Relaxed structures from a DFT study of these cases:
- an O vacancy with 2 N in place of 2 O beside it near the interface of amorphous SiO2 on β-Ga2O3(-201)
- an O vacancy near the interface of amorphous SiO2 on β-Ga2O3(-201)

They can include metastable forms and reference structures, such as a clean host or a free molecule. Learned potentials proposed many of the starting structures, and made any amorphous part.

A periodic cell (Ga60N2O153Si33, charge +3, net moment 1 μB), relaxed in r2SCAN:
248
Lattice="10.5862 0 0 0.3246 10.5813 0 0 0 27.0751" pbc="T T T"
Ga 4.12 6.819 0.287
Ga 8.017 0.597 0.354
Ga 10.296 2.896 0.598
Ga 1.782 4.776 0.661
O 9.797 1.121 0.837
O 3.528 5.174 0.892
O 5.842 7.173 0.888
O 8.084 9.402 0.9
O 1.44 3.057 1.145
O 8.991 6.54 1.054
O 2.075 0.352 1.205
Ga 6.405 8.841 1.247
O 10.789 8.887 1.26
O 6.987 1.644 1.421
O 3.067 8.005 1.369
O 4.145 2.397 1.465
O 6.328 4.494 1.457
O 5.171 10.118 1.484
O 9.126 3.852 1.59
O 0.875 5.972 1.706
Ga 4.59 4.102 2.202
Ga 0.18 0.097 2.251
Ga 5.348 1.222 2.293
Ga 7.48 3.252 2.278
Ga 6.621 6.123 2.317
Ga 9.063 8.466 2.26
Ga 2.503 2.11 2.386
Ga 1.503 7.566 2.393
Ga 3.551 9.621 2.353
Ga 9.734 5.465 2.513
O 7.225 8.007 2.966
O 0.823 1.525 3.325
O 1.745 9.329 3.312
O 9.559 10.065 3.265
O 3.523 0.747 3.423
O 5.819 2.888 3.44
O 3.028 3.673 3.43
O 7.999 5.328 3.444
O 5.126 5.694 3.406
O 10.082 7.302 3.413
O 6.371 0.139 3.654
O 8.539 2.319 3.691
O 4.539 8.586 3.688
O 0.148 4.421 3.778
O 2.33 6.583 3.81
Ga 8.058 0.624 4.125
Ga 10.258 2.703 4.153
Ga 1.882 4.846 4.186
Ga 4.07 6.902 4.22
Ga 6.22 9.06 4.207
Ga 3.468 0.951 5.239
Ga 5.649 3.092 5.225
Ga 1.613 9.43 5.179
Ga 7.84 5.219 5.264
Ga 10.02 7.324 5.258
O 5.119 1.443 5.898
O 7.308 3.581 5.918
O 9.499 5.687 5.932
O 1.081 7.816 5.909
O 3.257 9.884 5.886
O 0.118 0.037 6.001
O 7.932 0.726 6.044
O 6.66 6.42 6.024
O 8.818 8.512 6.014
O 2.318 2.144 6.054
O 10.134 2.83 6.062
O 4.516 4.266 6.089
O 1.754 4.951 6.087
O 3.912 7.062 6.101
O 6.085 9.18 6.066
Ga 0.742 1.579 6.998
Ga 2.944 3.693 7.03
Ga 5.121 5.814 7.042
Ga 7.288 7.92 7.038
Ga 9.473 10.055 6.984
Ga 6.167 0.374 7.057
Ga 8.36 2.468 7.056
Ga 10.569 4.565 7.067
Ga 2.162 6.689 7.074
Ga 4.31 8.817 7.07
O 9.545 1.224 8.078
O 1.19 3.328 8.094
O 3.388 5.455 8.137
O 0.624 6.085 8.126
O 5.536 7.582 8.075
O 7.692 9.693 8.059
O 6.812 1.869 8.2
O 9.015 3.962 8.183
O 2.785 8.225 8.162
O 4.955 10.358 8.158
O 1.7 0.534 8.313
O 10.441 8.997 8.324
O 3.933 2.661 8.357
O 6.128 4.814 8.369
O 8.293 6.869 8.357
Ga 3.4 0.975 8.806
Ga 5.63 3.122 8.846
Ga 10.025 7.273 8.795
Ga 1.568 9.42 8.802
Ga 7.841 5.168 8.888
Ga 9.415 1.403 9.903
Ga 1.12 3.436 9.924
Ga 5.414 7.717 9.883
Ga 7.646 9.777 9.86
Ga 3.308 5.539 9.969
O 7.079 8.147 10.485
O 9.279 10.304 10.506
O 0.483 1.837 10.57
O 2.774 3.898 10.608
O 3.179 1.076 10.692
O 5.565 3.354 10.74
O 4.936 6.13 10.677
O 2.102 6.744 10.704
O 9.918 7.331 10.689
O 4.38 8.968 10.734
O 1.499 9.475 10.726
O 10.533 4.587 10.779
O 7.717 5.271 10.827
O 8.254 2.464 10.97
O 6.34 0.169 11.202
Ga 8.182 7.111 11.549
Ga 2.797 8.309 11.508
Ga 4.388 0.044 11.677
Ga 0.601 6.125 11.725
Ga 10.379 9.169 11.662
Ga 1.542 0.812 11.823
Ga 6.534 2.142 11.791
Ga 9.044 3.998 11.775
Ga 5.97 5.033 11.855
Ga 3.683 2.978 12.02
O 8.717 8.714 12.533
O 4.905 1.63 12.638
O 0.036 0.138 12.708
O 0.622 7.803 12.841
O 3.258 9.977 12.824
Ga 7.82 10.264 12.797
O 2.116 2.309 12.898
O 4.392 4.57 12.867
O 9.396 5.559 12.877
O 1.612 5.09 12.984
O 3.473 7.399 13.008
O 6.901 3.591 13.116
O 7.08 6.516 13.054
O 9.82 2.907 13.214
Ga 9.251 1.174 13.398
Ga 0.929 3.5 13.693
Ga 3.21 5.728 13.681
Si 8.361 6.103 14.049
Ga 3.909 8.797 14.125
N 6.612 10.051 14.336
Si 10.805 7.801 14.437
N 5.52 9.889 14.669
Si 6.846 3.697 14.79
O 9.279 7.261 14.77
O 0.666 9.262 14.982
O 7.812 4.983 15.083
O 1.261 6.756 15.081
O 7.429 2.295 15.366
O 0.693 4.064 15.411
O 4.365 7.569 15.376
O 9.229 0.459 15.524
O 5.39 3.939 15.481
O 3.053 5.202 15.63
Si 1.356 5.404 15.967
Si 0.411 10.39 16.126
O 1.136 1.041 16.299
Si 8.001 1.189 16.414
O 3.101 2.804 16.378
Si 4.071 4.086 16.413
Si 4.609 8.097 16.874
O 6.835 0.261 17.014
O 3.668 9.439 16.959
O 6.176 8.463 17.119
Si 2.03 2.005 17.314
O 0.834 5.797 17.408
O 0.32 9.55 17.47
O 8.866 1.783 17.611
O 4.383 4.561 17.918
O 4.082 7.097 18.021
Si 6.622 9.701 18.078
O 8.001 4.127 18.177
O 2.998 1.155 18.269
O 1.166 2.949 18.296
Si 3.66 10.186 18.424
O 6.373 6.119 18.748
O 9.054 6.402 18.716
Si 8.388 2.711 18.849
Si 4.777 5.88 18.838
Si 10.669 6.225 18.797
O 5.229 10.062 18.884
Si 0.823 9.208 18.991
Si 7.794 5.451 19.101
O 7.829 9.341 19.083
O 2.385 9.565 19.216
O 0.692 7.631 19.255
O 7.04 2.101 19.496
Si 0.55 3.418 19.751
O 0.451 5.031 19.8
O 9.644 2.79 19.852
O 10.343 10.06 19.86
Si 8.822 9.689 20.338
O 4.245 5.856 20.35
O 7.758 4.965 20.633
Si 6.817 1.535 21.017
O 1.404 2.993 21.026
O 7.862 0.326 21.152
O 5.301 1.01 21.158
O 9.018 8.451 21.351
O 3.211 10.33 21.715
O 7.265 2.706 22.025
Si 7.208 4.324 22.03
Si 4.313 5.561 21.976
Si 4.057 0.828 22.176
O 5.64 4.668 22.202
O 2.927 4.796 22.343
O 3.441 2.285 22.401
Si 2.238 3.334 22.381
O 0.83 8.782 22.527
Si 9.779 8.601 22.79
Si 2.097 9.784 22.829
O 4.469 6.859 22.936
O 8.201 4.885 23.162
O 1.113 0.571 23.353
O 9.212 9.957 23.492
O 4.652 0.366 23.599
O 9.313 7.289 23.612
O 1.284 3.126 23.699
O 3.036 9.185 23.996
Si 8.229 6.18 24.136
O 6.702 6.636 24.248
Si 0.797 1.74 24.394
Si 5.176 7.129 24.409
Si 4.379 9.873 24.632
O 9.804 1.6 24.722
O 5.438 8.694 24.806
Si 8.921 0.213 24.871
O 8.681 5.752 25.616
O 4.243 6.541 25.579
O 7.6 0.66 25.66
O 1.532 1.48 25.841
O 9.91 9.708 25.905
O 3.698 0.008 26.047
O 10.806 7.229 26.293
O 1.796 9.393 26.318
Si 2.209 0.219 26.629
O 10.727 4.638 26.699
Si 9.777 6.035 26.739
Si 0.365 8.784 26.669

A periodic cell (Ga60N2O153Si33, charge +2, net moment 2 μB), relaxed in r2SCAN:
248
Lattice="10.5862 0 0 0.3246 10.5813 0 0 0 27.0751" pbc="T T T"
Ga 4.126 6.843 0.308
Ga 8.026 0.601 0.38
Ga 10.303 2.895 0.626
Ga 1.789 4.778 0.677
O 9.813 1.116 0.849
O 3.541 5.179 0.872
O 5.854 7.181 0.905
O 8.09 9.405 0.919
O 1.459 3.048 1.135
O 8.987 6.528 1.064
O 2.087 0.339 1.229
Ga 6.413 8.845 1.296
O 10.788 8.882 1.279
O 6.992 1.647 1.439
O 3.075 8.012 1.397
O 4.156 2.395 1.482
O 6.337 4.489 1.468
O 5.18 10.122 1.523
O 9.129 3.853 1.605
O 0.879 5.978 1.71
Ga 4.596 4.106 2.211
Ga 0.193 0.095 2.274
Ga 5.357 1.226 2.33
Ga 7.487 3.253 2.308
Ga 6.632 6.119 2.328
Ga 9.071 8.475 2.289
Ga 2.513 2.112 2.403
Ga 1.51 7.563 2.421
Ga 3.563 9.623 2.398
Ga 9.74 5.467 2.533
O 7.237 8.008 2.987
O 0.833 1.534 3.33
O 1.752 9.329 3.335
O 9.571 10.069 3.284
O 3.032 3.685 3.424
O 5.129 5.694 3.405
O 10.088 7.3 3.427
O 3.532 0.754 3.452
O 5.828 2.888 3.462
O 8.002 5.322 3.458
O 6.393 0.129 3.67
O 8.559 2.311 3.699
O 4.561 8.576 3.706
O 0.166 4.414 3.777
O 2.348 6.572 3.815
Ga 8.073 0.624 4.16
Ga 10.272 2.702 4.184
Ga 1.893 4.841 4.218
Ga 4.083 6.896 4.246
Ga 6.236 9.058 4.246
Ga 1.617 9.43 5.21
Ga 3.475 0.951 5.278
Ga 5.659 3.089 5.254
Ga 7.84 5.227 5.287
Ga 10.016 7.331 5.282
O 5.137 1.432 5.908
O 7.325 3.577 5.919
O 9.511 5.681 5.929
O 1.091 7.803 5.902
O 3.272 9.873 5.892
O 0.129 0.044 6.02
O 6.656 6.431 6.03
O 8.806 8.523 6.012
O 7.947 0.731 6.064
O 2.32 2.153 6.059
O 10.149 2.832 6.079
O 4.518 4.259 6.107
O 1.764 4.942 6.105
O 3.917 7.052 6.115
O 6.087 9.183 6.094
Ga 0.763 1.578 7.04
Ga 9.472 10.059 7.009
Ga 6.169 0.375 7.099
Ga 8.373 2.471 7.081
Ga 2.955 3.679 7.074
Ga 10.575 4.563 7.088
Ga 5.122 5.816 7.069
Ga 2.166 6.682 7.093
Ga 7.285 7.929 7.074
Ga 4.313 8.819 7.104
O 9.574 1.236 8.094
O 1.2 3.325 8.118
O 0.623 6.086 8.124
O 5.529 7.579 8.1
O 7.698 9.704 8.088
O 6.824 1.877 8.204
O 9.018 3.971 8.184
O 3.391 5.44 8.157
O 2.781 8.219 8.155
O 4.963 10.353 8.181
O 1.746 0.527 8.334
O 8.301 6.861 8.342
O 10.456 8.976 8.282
O 3.944 2.625 8.383
O 6.141 4.803 8.356
Ga 10.027 7.272 8.806
Ga 1.567 9.419 8.803
Ga 3.432 0.944 8.934
Ga 5.635 3.12 8.865
Ga 7.842 5.172 8.901
Ga 9.468 1.393 9.933
Ga 5.386 7.749 9.921
Ga 7.639 9.819 9.91
Ga 1.141 3.42 9.959
Ga 3.315 5.537 10
O 7.076 8.159 10.462
O 9.322 10.284 10.45
O 0.541 1.811 10.596
O 2.796 3.884 10.623
O 5.611 3.358 10.735
O 4.952 6.123 10.672
O 2.091 6.735 10.7
O 9.907 7.311 10.681
O 1.454 9.442 10.686
O 3.251 1.053 10.801
O 10.54 4.581 10.776
O 7.729 5.272 10.82
O 4.342 8.986 10.751
O 8.299 2.447 11.001
O 6.404 0.217 11.249
Ga 8.165 7.132 11.542
Ga 2.757 8.326 11.522
Ga 10.371 9.176 11.648
Ga 0.593 6.125 11.728
Ga 6.538 2.12 11.794
Ga 9.044 4.017 11.774
Ga 1.591 0.761 11.904
Ga 5.976 5.027 11.864
Ga 4.762 10.551 11.928
Ga 3.686 2.939 12.036
O 8.724 8.716 12.499
O 0.005 0.151 12.687
O 4.925 1.69 12.693
O 0.606 7.799 12.835
O 3.027 9.918 12.808
O 2.121 2.302 12.949
O 4.394 4.556 12.861
O 9.392 5.567 12.881
Ga 7.846 10.243 12.943
O 1.591 5.078 12.992
O 7.069 6.502 13.031
O 3.419 7.352 12.997
O 6.918 3.601 13.114
O 9.823 2.942 13.22
Ga 9.235 1.222 13.301
N 5.501 9.547 13.551
Ga 0.929 3.493 13.713
Ga 3.202 5.694 13.66
Si 8.343 6.112 14.039
Ga 3.901 8.737 14.088
N 6.494 9.942 14.205
Si 10.782 7.808 14.427
Si 6.838 3.704 14.785
O 9.253 7.275 14.761
O 0.636 9.269 14.972
O 7.786 5.005 15.085
O 1.222 6.761 15.094
O 7.442 2.322 15.379
O 0.68 4.061 15.431
O 4.333 7.567 15.402
O 5.376 3.932 15.483
O 9.195 0.423 15.586
O 3.036 5.199 15.621
Si 1.343 5.41 15.965
Si 0.388 10.38 16.132
O 1.107 1.042 16.327
Si 7.981 1.196 16.417
O 3.082 2.816 16.421
Si 4.058 4.096 16.41
Si 4.612 8.13 16.866
O 3.705 9.497 16.946
O 6.788 0.298 17.008
O 6.179 8.485 17.123
Si 2 2.008 17.335
O 0.847 5.792 17.422
O 0.358 9.509 17.465
O 8.82 1.786 17.641
O 4.38 4.604 17.906
O 4.081 7.153 18.041
Si 6.619 9.73 18.071
O 7.959 4.145 18.179
O 2.962 1.166 18.31
O 1.125 2.942 18.323
Si 3.672 10.204 18.426
O 9.049 6.413 18.706
Si 4.768 5.918 18.829
O 6.365 6.158 18.762
Si 10.665 6.227 18.795
Si 8.334 2.728 18.855
O 5.236 10.091 18.901
Si 0.855 9.189 18.984
Si 7.781 5.475 19.098
O 7.84 9.39 19.077
O 2.418 9.534 19.215
O 0.698 7.619 19.279
O 6.984 2.137 19.524
Si 0.497 3.423 19.763
O 0.417 5.036 19.81
O 10.384 10.057 19.849
O 9.585 2.812 19.865
O 4.236 5.869 20.344
Si 8.854 9.72 20.318
O 7.753 4.988 20.633
Si 6.841 1.54 21.04
O 7.951 0.387 21.131
O 1.316 3.01 21.064
O 5.37 0.915 21.242
O 9.016 8.49 21.352
O 3.24 10.294 21.727
O 7.263 2.723 22.046
Si 7.207 4.341 22.027
Si 4.308 5.569 21.963
Si 4.055 0.829 22.176
O 3.456 2.307 22.221
O 5.638 4.681 22.199
O 2.923 4.802 22.333
Si 2.241 3.336 22.355
O 0.831 8.78 22.537
Si 9.775 8.625 22.792
Si 2.105 9.773 22.833
O 4.462 6.862 22.929
O 8.203 4.905 23.156
O 1.128 0.575 23.324
O 9.23 9.985 23.505
O 9.292 7.316 23.613
O 4.526 0.497 23.682
O 1.373 3.103 23.727
O 3.024 9.186 24.022
Si 8.227 6.191 24.141
O 6.693 6.622 24.267
Si 0.859 1.72 24.407
Si 5.183 7.167 24.385
Si 4.371 9.885 24.641
O 5.488 8.748 24.658
O 9.868 1.598 24.761
Si 8.955 0.227 24.895
O 8.69 5.753 25.614
O 4.247 6.658 25.588
O 7.637 0.692 25.678
O 1.62 1.431 25.829
O 9.916 9.698 25.917
O 4.059 10.482 26.117
O 10.801 7.222 26.306
O 1.797 9.367 26.345
Si 2.24 0.172 26.663
O 10.727 4.633 26.713
Si 0.362 8.772 26.692
Si 9.775 6.026 26.754

A periodic cell (Ga60N2O153Si33, charge +2, net moment 2 μB), relaxed in r2SCAN:
248
Lattice="10.5862 0 0 0.3246 10.5813 0 0 0 27.0751" pbc="T T T"
Ga 4.1 6.826 0.298
Ga 8.002 0.595 0.371
Ga 10.267 2.895 0.631
Ga 1.76 4.767 0.684
O 9.782 1.116 0.857
O 3.511 5.167 0.874
O 5.822 7.168 0.904
O 8.058 9.396 0.899
O 1.421 3.041 1.143
O 8.973 6.545 1.074
O 2.069 0.334 1.229
Ga 6.382 8.835 1.284
O 10.773 8.882 1.277
O 6.956 1.636 1.43
O 3.043 7.994 1.391
O 4.121 2.386 1.481
O 6.301 4.483 1.472
O 5.146 10.107 1.523
O 9.087 3.855 1.603
O 0.845 5.966 1.717
Ga 4.561 4.094 2.216
Ga 0.155 0.083 2.277
Ga 5.322 1.213 2.326
Ga 7.448 3.24 2.304
Ga 6.588 6.113 2.337
Ga 9.039 8.451 2.265
Ga 2.477 2.097 2.402
Ga 1.481 7.552 2.422
Ga 3.526 9.608 2.396
Ga 9.702 5.46 2.543
O 7.2 7.999 2.978
O 0.795 1.52 3.333
O 1.713 9.316 3.335
O 9.527 10.05 3.27
O 3.492 0.741 3.448
O 2.992 3.67 3.428
O 5.089 5.682 3.412
O 10.047 7.287 3.428
O 5.787 2.878 3.46
O 7.962 5.317 3.466
O 6.35 0.119 3.665
O 8.517 2.295 3.695
O 4.518 8.559 3.7
O 10.708 4.399 3.783
O 2.307 6.558 3.819
Ga 8.034 0.604 4.154
Ga 10.229 2.686 4.186
Ga 1.85 4.827 4.219
Ga 6.192 9.047 4.233
Ga 4.041 6.882 4.253
Ga 1.553 9.417 5.211
Ga 3.41 0.94 5.271
Ga 5.594 3.08 5.252
Ga 7.786 5.203 5.293
Ga 9.957 7.312 5.278
O 5.074 1.421 5.899
O 7.263 3.555 5.924
O 9.453 5.666 5.942
O 1.029 7.787 5.9
O 3.21 9.859 5.881
O 0.05 0.033 5.995
O 6.599 6.395 6.049
O 8.747 8.495 6.018
O 7.882 0.7 6.058
O 2.254 2.135 6.068
O 10.082 2.816 6.08
O 4.451 4.262 6.091
O 1.699 4.932 6.107
O 3.859 7.042 6.118
O 6.026 9.156 6.08
Ga 0.682 1.556 7.038
Ga 9.414 10.038 7.012
Ga 6.108 0.344 7.073
Ga 8.308 2.443 7.08
Ga 2.887 3.681 7.065
Ga 10.514 4.543 7.096
Ga 5.056 5.794 7.083
Ga 2.102 6.677 7.094
Ga 7.219 7.905 7.069
Ga 4.24 8.8 7.099
O 9.492 1.21 8.095
O 1.123 3.307 8.124
O 0.567 6.065 8.148
O 5.462 7.552 8.101
O 7.615 9.652 8.079
O 4.889 10.343 8.147
O 6.766 1.832 8.195
O 8.953 3.95 8.194
O 3.316 5.447 8.163
O 2.705 8.208 8.153
O 1.657 0.49 8.303
O 3.896 2.643 8.337
O 10.397 8.964 8.281
O 6.068 4.759 8.383
O 8.227 6.839 8.366
Ga 3.344 0.965 8.818
Ga 9.96 7.265 8.786
Ga 5.587 3.061 8.881
Ga 7.77 5.143 8.902
Ga 1.504 9.393 8.863
Ga 9.33 1.38 9.943
Ga 5.28 7.681 9.918
Ga 7.515 9.739 9.895
Ga 1.022 3.405 9.969
Ga 3.195 5.556 10.006
O 9.168 10.267 10.441
O 6.972 8.068 10.51
O 0.418 1.788 10.583
O 2.676 3.902 10.607
O 3.143 1.159 10.66
O 4.877 6.042 10.662
O 9.851 7.305 10.666
O 4.215 8.921 10.708
O 1.32 9.448 10.723
O 5.545 3.194 10.763
O 10.439 4.571 10.836
O 7.604 5.239 10.847
O 2.072 6.788 10.812
O 8.191 2.45 10.99
O 6.155 0.04 11.197
Ga 8.143 7.015 11.527
Ga 4.208 0.001 11.719
Ga 0.525 6.157 11.706
Ga 2.686 8.389 11.737
Ga 10.197 9.204 11.654
Ga 8.924 3.982 11.828
Ga 5.84 4.822 11.767
Ga 1.459 0.728 11.86
Ga 6.497 1.948 11.924
Ga 3.576 2.854 11.964
O 8.555 8.657 12.488
O 10.434 0.149 12.694
O 4.775 1.575 12.67
O 2.985 10.041 12.667
O 4.28 4.457 12.82
O 9.217 5.688 12.834
O 0.565 7.861 12.835
Ga 6.915 9.418 12.833
O 1.987 2.31 12.884
O 1.513 5.162 13.008
O 6.872 3.728 13.145
O 3.663 7.334 13.058
O 6.929 6.627 13.201
N 7.525 1.044 13.342
O 9.768 3.011 13.284
Ga 9.358 1.258 13.585
Ga 3.172 5.684 13.613
Ga 0.903 3.548 13.697
Ga 5.306 7.92 13.705
N 6.908 0.241 14.119
Si 8.296 6.233 14.104
Si 10.786 7.883 14.44
Si 6.851 3.837 14.819
O 9.25 7.371 14.785
O 0.6 9.351 14.966
O 1.206 6.833 15.112
O 7.82 5.112 15.152
O 0.694 4.116 15.418
O 5.009 7.29 15.366
O 9.295 0.636 15.516
O 7.489 2.542 15.548
O 5.375 4.062 15.458
O 3.045 5.299 15.605
Si 1.357 5.465 15.95
Si 0.449 10.461 16.122
O 1.188 1.089 16.286
Si 8.029 1.313 16.434
O 3.106 2.913 16.362
Si 4.07 4.196 16.393
Si 4.939 8.06 16.762
O 3.979 9.392 16.774
O 6.882 0.352 16.999
O 6.471 8.478 17.138
Si 2.12 2.019 17.291
O 0.896 5.797 17.426
O 0.341 9.609 17.461
O 8.926 1.761 17.682
O 4.395 4.632 17.911
O 4.279 7.176 17.957
O 3.159 1.109 18.101
Si 6.781 9.763 18.071
O 8.096 4.137 18.2
Si 3.835 10.135 18.232
O 1.271 2.89 18.356
Si 4.848 5.936 18.82
O 6.454 6.101 18.799
Si 10.75 6.24 18.809
O 9.134 6.421 18.756
O 5.357 10.06 18.841
Si 8.451 2.722 18.889
Si 0.952 9.226 18.933
O 2.538 9.53 19.016
Si 7.885 5.454 19.128
O 8.008 9.485 19.08
O 0.782 7.656 19.231
O 7.087 2.15 19.551
Si 0.62 3.419 19.768
O 0.541 5.037 19.804
O 9.71 2.808 19.886
O 10.552 10.084 19.892
O 4.273 5.936 20.325
Si 9.004 9.774 20.338
O 7.877 4.957 20.659
Si 6.923 1.536 21.06
O 1.43 3 21.07
O 8.086 0.432 21.158
O 5.46 0.877 21.24
O 9.111 8.517 21.345
O 3.291 10.285 21.724
Si 4.365 5.605 21.94
Si 7.268 4.342 22.038
O 7.286 2.724 22.083
O 5.707 4.731 22.149
Si 4.135 0.799 22.17
O 3.556 2.288 22.245
O 3.009 4.795 22.324
Si 2.342 3.324 22.366
O 0.887 8.771 22.569
Si 9.83 8.626 22.805
Si 2.158 9.774 22.839
O 4.492 6.886 22.927
O 8.242 4.897 23.189
O 1.181 0.579 23.323
O 9.275 9.983 23.515
O 9.318 7.317 23.61
O 4.61 0.451 23.672
O 1.451 3.101 23.728
O 3.071 9.188 24.032
Si 8.246 6.202 24.147
O 6.71 6.628 24.247
Si 0.899 1.728 24.4
Si 5.198 7.16 24.398
O 9.902 1.611 24.736
O 5.506 8.728 24.743
Si 4.411 9.884 24.662
Si 8.986 0.244 24.892
O 8.681 5.786 25.633
O 4.254 6.614 25.58
O 7.663 0.716 25.661
O 1.627 1.438 25.838
O 9.931 9.718 25.929
O 4.071 10.513 26.119
O 10.806 7.227 26.315
O 1.811 9.367 26.34
Si 2.246 0.178 26.664
O 10.703 4.635 26.718
Si 0.373 8.779 26.693
Si 9.771 6.04 26.768
